Simulation summary

wurtzite CdS (P63mc) with Cl on 1.39% of the S sites (2.8×10²⁰ cm⁻³), periodic array of neutral dopants, at the undoped r2SCAN+rVV10 lattice by DFT-r2SCAN (remark: the same calculation in HSE06 missed its lab check) → relative shift in the optical (conductivity) effective mass caused by the spin–orbit interaction (undoped host, rigid-band model, matched electron concentration) 0.0 %
Br-substituted ZnTe (F-43m, Te-site dopant fraction 6.25%, dopant concentration 1.1×10²¹ cm⁻³), periodic array of neutral dopants, at the undoped r2SCAN+rVV10 lattice by DFT-r2SCAN (remark: the same calculation in HSE06 missed its lab check) → relative shift in the optical (conductivity) effective mass caused by the spin–orbit interaction (undoped host, rigid-band model, matched electron concentration) 1 %
bulk ZnSe (F-43m) in which 1.56% of the selenium sites are occupied by bromine (impurity density 3.4×10²⁰ cm⁻³), periodic array of neutral dopants, at the undoped r2SCAN lattice by DFT-r2SCAN (remark: the same calculation in HSE06 missed its lab check) → relative shift in the optical (conductivity) effective mass caused by the spin–orbit interaction (undoped host, rigid-band model, matched electron concentration) 0.0 %
bulk ZnTe (F-43m) in which 3.12% of the zinc sites are occupied by sodium (impurity density 5.6×10²⁰ cm⁻³), periodic array of neutral dopants, at the undoped r2SCAN+rVV10 lattice by DFT-r2SCAN (remark: the same calculation in HSE06 missed its lab check) → spin-orbit correction to the optical mass of the rigid-band host at equal hole concentration 13 %
fluorine-doped cubic SrTiO3 (space group Pm-3m), 4.17% O-site substitution, 2.1×10²¹ cm⁻³, periodic array of neutral dopants, at the undoped r2SCAN lattice by DFT-r2SCAN (remark: the same calculation in HSE06 missed its lab check; forms that distort the whole host were lower) → relative shift in the optical (conductivity) effective mass caused by the spin–orbit interaction (undoped host, rigid-band model, matched electron concentration) 0.0 %
chlorine-doped rutile GeO2 (P42/mnm), 3.12% O-site substitution, 2.2×10²¹ cm⁻³, periodic array of neutral dopants, at the undoped r2SCAN lattice by DFT-r2SCAN (remark: the same calculation in HSE06 missed its lab check) → relative shift in the optical (conductivity) effective mass caused by the spin–orbit interaction (undoped host, rigid-band model, matched electron concentration) 0.0 %
bulk SiGe (F-43m) in which 1.56% of the silicon sites are occupied by beryllium (impurity density 3.7×10²⁰ cm⁻³), ordered alloy, periodic array of neutral dopants, at the undoped r2SCAN lattice by DFT-r2SCAN (remark: the same calculation in HSE06 missed its lab check) → spin-orbit correction to the optical mass of the rigid-band host at equal hole concentration 8 %
2H-MoS2 (space group P63/mmc) with As replacing 1.56% of the S atoms (5.8×10²⁰ cm⁻³), bulk layered crystal, periodic array of neutral dopants, at the undoped r2SCAN+rVV10 lattice by r2SCAN on r2SCAN+rVV10 geometries (remark: the same calculation in HSE06 missed its lab check) → spin-orbit correction to the optical mass of the rigid-band host at equal hole concentration 0.0 %